First-principles data

Calculations on Li2GeSe3 in Cmc2_1 with r²SCAN+rVV10 yield a ΔHf of -0.89 eV/atom. Calculations on Al3Ga2 in R-3m with DFT-r2SCAN yield a ΔHf of 0.04 eV/atom. Calculations on RhSm2Ca5 in R-3m (non-spin-polarized) with DFT-r2SCAN yield a ΔHf of -0.20 eV/atom. With DFT-r2SCAN, we obtain for Be4RuCo3 in Fmm2 a ΔHf of -0.17 eV/atom. With DFT-r2SCAN, we obtain for SnBe2P2Se in I-4m2 a ΔHf of -0.49 eV/atom. With r²SCAN+rVV10, we obtain for Ga4KRb3O8 in P2_1/c a ΔHf of -2.06 eV/atom. With r²SCAN+rVV10, we obtain for Hg4As3P5 in P1 a ΔHf of 0.02 eV/atom. With DFT-r2SCAN, we obtain for AlZrMg2B8 in P2/m a ΔHf of -0.27 eV/atom.